Computed values

K2H4TeO6 [C2/c] by r2SCAN+rVV10 => energy offset between the first and second valence bands 0.00 eV
C9H12N2O6 [P1] by r2SCAN+rVV10 => energy offset between the first and second valence bands 0.16 eV
UBa2O5 [C2/c] by r²SCAN => energy offset between the first and second valence bands 0.00 eV
α-WO3 [P4/ncc] by r²SCAN => energy offset between the first and second valence bands 0.00 eV
TiZr2Mg3N6 [C2/m] by r²SCAN => energy offset between the first and second valence bands 0.00 eV
Cs3TaSe4 [Pnma] by r2SCAN+rVV10 => energy offset between the first and second valence bands 0.00 eV
W2BiAgO8 [C2/m] by r²SCAN => energy offset between the first and second valence bands 0.02 eV
Cu4GeP10 [R3m] by r²SCAN => energy offset between the first and second valence bands 0.08 eV
Rh3Li2NaO6 [C2/m] by r²SCAN => energy offset between the first and second valence bands 0.06 eV
pyrite-type ZnSe2 by r²SCAN => energy offset between the first and second valence bands 0.00 eV
Cr2Rb2O7 [C2/c] by r²SCAN => energy offset between the first and second valence bands 0.00 eV
KCaYCl6 [P-31c] by r2SCAN+rVV10 => energy offset between the first and second valence bands 0.00 eV
NbRhO4 [C2/m] by r²SCAN => energy offset between the first and second valence bands 0.33 eV
Pb2SrCs3Cl9 [P-3m1] by r2SCAN+rVV10 => energy offset between the first and second valence bands 1.47 eV
LaH2Br [R-3m] by r2SCAN+rVV10 => energy offset between the first and second valence bands 1.07 eV
SnZnF4 [P1] by r²SCAN => energy offset between the first and second valence bands 1.08 eV